Computed values

Formula; Symmetry; Theory; Reflectance trough wavelength [nm]; Reflectance at the dip [%]
ScPd3In2; P-3m1; r2SCAN meta-GGA; 490; 40
La2Os2Cl; P63/mmc; r2SCAN+rVV10; 470; 34
MgHfZn17; R3m; r2SCAN meta-GGA; 660; 63
NdRhIn; P-62m; r2SCAN meta-GGA; 670; 47
MgNi2In2; Pmmn; r2SCAN meta-GGA; 510; 38
Y2Ga6Al; P-3m1; r2SCAN meta-GGA; 440; 62
Ba2Cd3In; Cm; r2SCAN meta-GGA; 500; 47
YAcCu2Ge2; P-3m1; r2SCAN meta-GGA; 410; 36
Ru2As3; C2/m; r2SCAN meta-GGA; 490; 44
Ag2ZrIn; Fm-3m; r2SCAN meta-GGA; 440; 39
RuAuZn; P4/nmm; r2SCAN meta-GGA; 560; 62
La3Ga4Al2; C2/m; r2SCAN meta-GGA; 580; 44